Calculations on a free-standing (001) film of 4 cation layers cut from antipolar orthorhombic (Pbca) Hf0.5Zr0.5O2 (indexed on a 10.0 × 5.2 × 5.1 Å cell, Hf and Zr in alternate planes, bare) with PBEsol on r2SCAN+rVV10 geometries (remark: not checked against measurements) yield a surface formation energy (mean of both faces) of 1.75 J/m^2, an energy above the bulk monoclinic (P21/c) polymorph of 758.5 meV per cation, a relative energy of the parent bulk polymorph, referenced to bulk monoclinic P21/c of 41.1 meV per cation and a magnitude of the vacuum-level step across the film of 0.00 eV. Calculations on the reaction [C4H10O3Si]H* + MoCl5 → [C4H10O3Si]MoCl4* + HCl at a full inhibitor layer of butyltrihydroxysilane (bound by Si(nBu)(OH)3 + OH* → SiC4H11O3* + H2O; 3.6 per nm²), less one molecule per cell, on amorphous Al2O3 with 7.2 OH per nm² (1.11 nm² cell, gas at 10 Pa) with transition-state theory on r2SCAN+rVV10 (remark: not checked against measurements; one patch of a glass that a learned potential made; the reference layer relaxed to a lower form; the slab has a lower form; with estimated vibrations) yield a log10 of the forward prefactor in s⁻¹ at 400 °C, with the adsorbed state as the initial state of 13.2 and a log10 k_fwd (k_fwd in s⁻¹, adsorbed reactant) at 400 °C of 6.3. Calculations on a single gas-phase pair of neutral Na and Cl atoms (lowest electronic state found, spin-unrestricted) with scalar-relativistic Hartree-Fock (remark: unlike r2SCAN's) yield an excess of α over β electrons at an interatomic distance of 0.125 Å of 2, an excess of α over β electrons at an interatomic distance of 0.15 Å of 2, an excess of α over β electrons at an interatomic distance of 0.2 Å of 2, an excess of α over β electrons at an interatomic distance of 0.25 Å of 2 and an excess of α over β electrons at an interatomic distance of 0.3 Å of 2. Calculations on the gas-phase ion-pair formation e⁻ + GeMe2Et → GeMe2⁻ + C2H5⁺ + e⁻ with CCSD(T)//ωB97X-D3(BJ) (remark: not checked against measurements) yield a thermochemical onset at 0 K of 9.47 eV.